C at the Σ5 (001) twist grain boundary in bcc W, Γ = 1/1.00 atoms/nm² by r2SCAN meta-GGA (remark: not checked against measurements) => segregation energy of the interstitial solute to the free surface, referenced to an interstitial site in bulk W, most favourable site on either fracture surface (negative favours segregation) -3.87 eV